Task: estimate the r²SCAN result for the (11-1) face of cerium titanium oxide (Ce₅Ti₂O₁₂) (space group C2/m).
Answer: E_surf 0.9 J/m2

Task: estimate the r²SCAN result for the (10-2) face of intermetallic Cu₅Au₄Al (space group P-1).
Answer: E_surf 1.1 J/m2